DFT results

We ran GGA-PBEsol on Al₂NiPt (space group I-4m2, #119) and found that its bulk modulus K is 186 GPa.